r²SCAN predicts that ordered Sr0.5Ca0.5ZrO3 in #31 has a D_calc of 5.012 g/cm³, an average nearest-neighbour interatomic distance of 2.164 Å, an a of 8.113 Å, a lattice constant b of 5.821 Å, a length of lattice vector c of 5.698 Å and a mean nearest-neighbour (NN) distance of strontium for a coordination number of 8 of 2.687 Å.

r²SCAN predicts that ordered Hf0.75Zr0.25IrSn in #6 has a D_calc of 13.34 g/cm³, an average nearest-neighbour interatomic distance of 2.719 Å, an a of 6.926 Å, a lattice constant b of 4.261 Å, a length of lattice vector c of 7.890 Å and a lattice parameter β (conventional cell) of 90.15 deg.

r²SCAN gives Sc3Mn2IrSnGe2 in Amm2 a D_calc of 7.132 g/cm³, an average nearest-neighbour interatomic distance of 2.672 Å, an a of 4.161 Å, a length of lattice vector c of 6.595 Å, a mean nearest-neighbour (NN) distance of germanium for a coordination number of 9 of 2.777 Å and a mean nearest-neighbour (NN) distance of tin for a coordination number of 9 of 2.771 Å.

GGA-PBEsol gives BaSrAu2Sn2 in Imm2 a D_calc of 8.203 g/cm³, an average nearest-neighbour interatomic distance of 2.977 Å, an a of 4.713 Å, a lattice constant b of 17.95 Å, a length of lattice vector c of 8.198 Å and a mean nearest-neighbour (NN) distance of barium for a coordination number of 12 of 3.542 Å.

r²SCAN predicts that ordered In0.25Ga0.75P in #221 has a D_calc of 5.200 g/cm³, an average nearest-neighbour interatomic distance of 2.615 Å, an a of 5.229 Å, a mean nearest-neighbour (NN) distance of indium for a coordination number of 6 of 2.615 Å and a mean nearest-neighbour (NN) distance of gallium for a coordination number of 6 of 2.615 Å.

GGA-PBEsol gives ordered BaLa3Te2.5S1.5 in #44 a D_calc of 6.090 g/cm³, an average nearest-neighbour interatomic distance of 3.043 Å, an a of 8.894 Å, a lattice constant b of 8.973 Å, a length of lattice vector c of 12.59 Å and a mean nearest-neighbour (NN) distance of tellurium for a coordination number of 6 of 3.195 Å.

r²SCAN predicts that intermetallic Cr3Pt2Au3 in #65 (remark: not the ground state) has a D_calc of 14.70 g/cm³, an average nearest-neighbour interatomic distance of 2.765 Å, an a of 7.608 Å, a lattice constant b of 8.217 Å, a length of lattice vector c of 4.110 Å and a mean nearest-neighbour (NN) distance of platinum for a coordination number of 12 of 2.837 Å.

r²SCAN predicts that ordered Si4Sn2.5Ge0.5C in #38 has a D_calc of 4.451 g/cm³, an average nearest-neighbour interatomic distance of 2.226 Å, an a of 7.872 Å, a lattice constant b of 7.787 Å, a length of lattice vector c of 11.14 Å and a mean nearest-neighbour (NN) distance of germanium for a coordination number of 4 of 2.478 Å.

HSE predicts that scandium orthoniobate (ScNbO4) in #63 has a D_calc of 3.906 g/cm³, an average nearest-neighbour interatomic distance of 1.872 Å, an a of 5.914 Å, a lattice constant b of 8.870 Å, a length of lattice vector c of 6.543 Å and a mean nearest-neighbour (NN) distance of niobium for a coordination number of 4 of 1.844 Å.

r²SCAN predicts that the titanium platinum silicide Ti3Pt4Si4 in #71 has a D_calc of 10.33 g/cm³, an average nearest-neighbour interatomic distance of 2.442 Å, an a of 3.894 Å, a lattice constant b of 6.769 Å, a length of lattice vector c of 12.64 Å and a mean nearest-neighbour (NN) distance of titanium for a coordination number of 6 of 2.793 Å.

r²SCAN gives CuAu3In8 in P422 a D_calc of 10.12 g/cm³, an average nearest-neighbour interatomic distance of 2.841 Å, an a of 6.813 Å, a length of lattice vector c of 5.562 Å, a mean nearest-neighbour (NN) distance of gold for a coordination number of 10 of 2.914 Å and a mean nearest-neighbour (NN) distance of copper for a coordination number of 10 of 2.853 Å.

GGA-PBEsol predicts that ordered Zn0.5Hg0.5In4Sb4Se in #8 has a D_calc of 5.824 g/cm³, an average nearest-neighbour interatomic distance of 2.732 Å, an a of 36.81 Å, a lattice constant b of 4.590 Å, a length of lattice vector c of 7.842 Å and a lattice parameter β (conventional cell) of 94.45 deg.

HSE gives Na4MgZnCl4Br4 in Immm a D_calc of 2.936 g/cm³, an average nearest-neighbour interatomic distance of 2.637 Å, an a of 7.755 Å, a lattice constant b of 7.955 Å, a length of lattice vector c of 11.79 Å and a mean nearest-neighbour (NN) distance of magnesium for a coordination number of 6 of 2.634 Å.

r²SCAN gives Ru4Co2Ge2Si in #38 a D_calc of 9.713 g/cm³, an average nearest-neighbour interatomic distance of 2.464 Å, an a of 2.889 Å, a lattice constant b of 11.97 Å, a length of lattice vector c of 6.878 Å and a mean nearest-neighbour (NN) distance of ruthenium for a coordination number of 12 of 2.697 Å.

r²SCAN gives Cu4Rh2Ti5Al in I4mm a D_calc of 7.051 g/cm³, an average nearest-neighbour interatomic distance of 2.607 Å, an a of 4.250 Å, a length of lattice vector c of 18.94 Å, a mean nearest-neighbour (NN) distance of aluminum for a coordination number of 14 of 2.794 Å and a mean nearest-neighbour (NN) distance of titanium for a coordination number of 14 of 2.829 Å.

r²SCAN gives Ge8SnSi in Cm a D_calc of 5.117 g/cm³, an average nearest-neighbour interatomic distance of 2.459 Å, an a of 13.46 Å, a lattice constant b of 4.054 Å, a length of lattice vector c of 9.937 Å and a lattice parameter β (conventional cell) of 119.5 deg.